Computed values

| Crystal | Case | Method | Cr-N bond length (avg.) [Å] | Cr-B bond length (avg.) [Å] | Shortest intermolecular B···H distance [Å] | min. intermol. H-H dist. [Å] | Shortest intermolecular C···H distance [Å] | Shortest intermolecular Cr···B distance [Å] |
|---|---|---|---|---|---|---|---|---|
| solid Cr(tmeda)(BH4)2 | molecular crystal, SG C2/c, 2 f.u./primitive cell | rev-vdW-DF2 | 2.142 | 2.384 | 2.69 | 2.11 | 2.95 | 4.28 |